Simulation summary

When tin cluster containing 5 atoms, supported on titanium(0001) (lowest in energy among the flat-lying isomers) is calculated with GGA-PBEsol (remark: the program warned about an electronic state; the slab's magnetism may be an artefact), the minimum Sn–Sn distance within the cluster is 2.96 Å, the shortest distance to a surface Ti atom is 2.65 Å, the total Hirshfeld spin moment of the cluster is 0.0 Bohr magnetons and the energy to detach the cluster from the support with its shape held frozen (positive if bound) is 13.77 eV. When tin cluster containing 6 atoms, supported on molybdenum(110) (energetically best mounded or standing shape) is calculated with r²SCAN+rVV10, the minimum Sn–Sn distance within the cluster is 2.93 Å, the shortest distance to a surface Mo atom is 2.66 Å, the overall charge state of the cluster from Bader charge analysis is -0.44 e, the total Hirshfeld spin moment of the cluster is 0.0 Bohr magnetons and the energy to detach the cluster from the support with its shape held frozen (positive if bound) is 14.31 eV. When a 4-atom Sn cluster on hydroxylated α-Al2O3(0001), with 15.3 bridging OH per nm² (lowest heaped or upright form) is calculated with r²SCAN+rVV10 (remark: may include a change of the surface itself), the minimum Sn–Sn distance within the cluster is 2.77 Å, the shortest distance to a surface O atom is 2.34 Å, the overall charge state of the cluster from Bader charge analysis is 0.10 e, the total Hirshfeld spin moment of the cluster is 0.0 Bohr magnetons and the energy to detach the cluster from the support with its shape held frozen (positive if bound) is 1.59 eV. When a 4-atom Sn cluster on bare GaN(10-10) (lowest flat-lying form) is calculated with r²SCAN+rVV10, the minimum Sn–Sn distance within the cluster is 2.99 Å, the shortest distance to a surface N atom is 2.21 Å, the overall charge state of the cluster from Bader charge analysis is 1.56 e, the total Hirshfeld spin moment of the cluster is 0.0 Bohr magnetons and the energy to detach the cluster from the support with its shape held frozen (positive if bound) is 8.70 eV. We ran r²SCAN+rVV10 on monolayer WSe$_{2}$ with an adsorbed Sn_4 cluster (energetically best mounded or standing shape) and found that its minimum Sn–Sn distance within the cluster is 2.76 Å, its shortest distance to a surface Se atom is 3.24 Å, its overall charge state of the cluster from Bader charge analysis is 0.14 e, its total Hirshfeld spin moment of the cluster is 1.7 Bohr magnetons and its energy to detach the cluster from the support with its shape held frozen (positive if bound) is 0.72 eV. When tin cluster containing 4 atoms, supported on copper(111) (lowest in energy among the flat-lying isomers) is calculated with r²SCAN+rVV10, the minimum Sn–Sn distance within the cluster is 3.03 Å, the shortest distance to a surface Cu atom is 2.57 Å, the overall charge state of the cluster from Bader charge analysis is 0.73 e, the total Hirshfeld spin moment of the cluster is 0.0 Bohr magnetons and the energy to detach the cluster from the support with its shape held frozen (positive if bound) is 7.26 eV. When Sn_2 cluster on the clean MgO(100) surface (lowest in energy among the flat-lying isomers) is calculated with r²SCAN+rVV10, the minimum Sn–Sn distance within the cluster is 2.78 Å, the shortest distance to a surface O atom is 2.28 Å, the overall charge state of the cluster from Bader charge analysis is -0.20 e, the total Hirshfeld spin moment of the cluster is 0.0 Bohr magnetons and the energy to detach the cluster from the support with its shape held frozen (positive if bound) is 2.14 eV. When Sn_4 cluster on the clean AlN(10$\bar{1}$0) surface (energetically best mounded or standing shape) is calculated with r²SCAN+rVV10, the minimum Sn–Sn distance within the cluster is 2.77 Å, the shortest distance to a surface N atom is 2.22 Å, the overall charge state of the cluster from Bader charge analysis is -0.05 e, the total Hirshfeld spin moment of the cluster is 0.0 Bohr magnetons and the energy to detach the cluster from the support with its shape held frozen (positive if bound) is 4.89 eV. When a 3-atom Sn cluster on α-cristobalite SiO2(101) with 4.9 single silanols per nm² (lowest flat-lying form) is calculated with r²SCAN+rVV10 (remark: the flat form isn't level), the minimum Sn–Sn distance within the cluster is 2.68 Å, the shortest distance to a surface H atom is 2.95 Å, the overall charge state of the cluster from Bader charge analysis is 0.15 e, the total Hirshfeld spin moment of the cluster is 0.1 Bohr magnetons and the energy to detach the cluster from the support with its shape held frozen (positive if bound) is 0.61 eV. We ran r²SCAN+rVV10 on a 3-atom Sn cluster on TiN(111), with a full layer of NH in the places of the next N (lowest heaped or upright form) (remark: an idealized termination) and found that its minimum Sn–Sn distance within the cluster is 2.78 Å, its shortest distance to a surface H atom is 2.78 Å, its overall charge state of the cluster from Bader charge analysis is -0.35 e, its total Hirshfeld spin moment of the cluster is 1.1 Bohr magnetons and its energy to detach the cluster from the support with its shape held frozen (positive if bound) is 0.96 eV. When tin cluster containing 6 atoms, supported on tantalum(110) (energetically best mounded or standing shape) is calculated with r²SCAN+rVV10, the minimum Sn–Sn distance within the cluster is 2.95 Å, the shortest distance to a surface Ta atom is 2.74 Å, the overall charge state of the cluster from Bader charge analysis is -1.44 e, the total Hirshfeld spin moment of the cluster is 0.0 Bohr magnetons and the energy to detach the cluster from the support with its shape held frozen (positive if bound) is 14.17 eV.